Calculated properties

According to r²SCAN, from the Fermi surface, cubic Ta<sub>3</sub>TiC<sub>4</sub> (space group No. 221) has a mean intraband plasma frequency of 7.21 eV.

According to r²SCAN, from the Fermi surface, Li2CoIn8 (space group P4/mmm) has a mean intraband plasma frequency of 4.66 eV.

According to r²SCAN, from the Fermi surface, hexagonal Zn<sub>3</sub>PtSrGe (space group No. 187) has a mean intraband plasma frequency of 4.65 eV.

At the r²SCAN, from the Fermi surface level, δ-tantalum nitride (space group No. 225) shows a mean intraband plasma frequency of 10.89 eV.